DFT results

[HSE06] Al4Ni5Ta [P4/mmm, tetragonal]: calculated band gap = 0.00 eV
[SCAN+rVV10] BaGa2Sb [P4mm]: calculated band gap = 0.00 eV
[LDA] SnGeSeTe [R3m], -1.5% biaxial strain in the (0001) plane: calculated band gap = 0.17 eV
[HSE06] TiIrZn2 [F-43m]: calculated band gap = 0.00 eV